[HSE06 hybrid DFT] åkermanite (Ca2MgSi2O7) (remark: doubtful: it includes the strain energy of another functional's geometry): enthalpy of formation = -3.11 eV atom⁻¹; vs measured: formation enthalpy = -3876.9 kJ/mol, or -3.3484 eV/atom (298 K)
[DFT-LDA] trigonal Tl2Se (P-3m1), on the lattice of In2Se: N(E) within ~0.2 eV of EF = 0.192 states/eV per atom
[MS-B86bl] tetragonal YAu2SnAl (P4/nmm): 589 nm refractive index = 3.171, 193 nm refractive index = 0.991, 193 nm extinction coefficient = 1.853
[HSE06 hybrid DFT] tetragonal In4B2Sb3As3 (P-4m2): N(E) within ~0.4 eV of EF = 0.090 states/eV per atom